DFT results

At the PBEsol Born charges level, the cell's unreacted Si-H bonds (14, held in place) around the step Cl* + H* → HCl(g) (with both atoms from the first of two neighbouring top atoms that aren't dimerised (SiH-Cl and SiH-H); each site atom also has an outer H) on otherwise H-covered Si(001)-2×1 (2.4 nm² cell) (remark: not checked against measurements; rough, from few k-points) shows a sum of the infrared intensities of their stretching vibrations before the step, for light polarized along the surface normal of 169 km/mol. According to PBEsol Born charges, the cell's unreacted Ge-H bonds (4, held in place) around the step O-H* + SiMe3(NMe2) → O-SiMe3* + HNMe2 on OH/H-terminated Ge(100)-(2×1) (one of each per dimer, all OH on the same side of the dimer row) (1.3 nm² cell) (remark: not checked against measurements; the product may have lower forms; rough, from few k-points) has a total integrated IR intensity of their stretching bands after the step (out-of-plane polarization) of 68 km/mol. At the PBEsol Born charges level, the cell's unreacted O-H bonds (5, held in place) around the step O-H* + SiMe3(OEt) → O-SiMe3* + EtOH on amorphous SiO2 with 4.1 OH per nm² (1.5 nm² cell) (remark: not checked against measurements; one small patch, and a learned potential made the glass; the product may have lower forms; rough, from few k-points) shows a total integrated IR intensity of their stretching bands after the step (out-of-plane polarization) of 97 km/mol.